compound; symmetry; system; theory; remark; isotropic ²⁹Si hyperfine parameter A_iso [MHz]; anisotropic ²⁹Si hyperfine constant b (A∥ = a + 2b) [MHz]
diamond cubic Si; Fd-3m, No. 227; substitutional Ag (Ag(Si)), charge +1, spin 1, about Cs symmetry, nucleus: Si with 3 Si at 2.33 to 2.36 Å and 1 Ag at 2.47 Å, 4.12 Å from the atom with the most spin, mean of 2 alike; r2SCAN on HSE06 geometries; "the ground state is unsure; the isotropic part lacks core polarization"; -46.4; -15.9
4H-SiC; -; P-Sc pair (P(C)–Sc(Si)), 4H polytype, charge +1, spin 1/2, on the quasi-cubic site of C and the quasi-cubic site of Si, about Cs symmetry, nucleus: Si with 4 C at 1.86 to 1.88 Å, 1.86 Å from the atom with the most spin, mean of 2 alike; HSE06; the isotropic part lacks core polarization; 29.5; 0.50